Computed values

We ran HSE06 on r²SCAN geometries on an O atom (bonded to 1 In and 2 Zn; 3.22 Å from the defect) at an O vacancy (charge 0; the missing O was bonded to 1 In and 3 Zn; nearest metals Zn at 1.3 Å, Zn at 1.5 Å, Zn at 2.1 Å, In at 2.6 Å and In at 3.4 Å) in amorphous ternary oxide containing indium and zinc in a mole ratio of 1 to 5 (remark: such values missed their lab check; a learned potential made the glass; includes a lasting rearrangement of the glass; the sign means little, as η is near 1) and found that its quadrupole coupling C_Q of ¹⁷O is -3.24 MHz.

We ran rev-vdW-DF2//r²SCAN+rVV10 on the etch step (*Ge)2GeH2 + H(g) → (*Ge)GeH3 + *Ge• (H• breaking the Ge-Ge back bond; once the site has reacted with 1 H2) on Ge(100)-(2×1), with one H on each dimer atom (1.28 nm² cell) (remark: not checked against measurements) and found that its reaction energy (from the separated reactants to the product) is -1.22 eV.